Simulation summary

When Sc2RuAuC (space group P4/mmm, no. 123) is calculated with r2SCAN, the reflectivity at 450 nm is 42 %, the reflectivity at 550 nm is 45 %, the reflectivity at 633 nm is 52 % and the reflectivity at 650 nm is 53 %.